First-principles data

BLYP gives PbCdS₂ (P4/mmm, No. 123) (at 1.5 GPa) a volume of 25 Å³ per atom.